DFT results

crystal, symmetry, theory, result
orthorhombic CaBiUN2, Cmcm, r²SCAN+rVV10, crystallographic density D_x 8.53 g/cm³; cohesive energy 5.30 eV atom⁻¹; DOS at the Fermi level 0.21 per eV per atom
monoclinic CsPbBiBr6, Pc, r²SCAN+rVV10, mean atomic volume 35.4 A^3/atom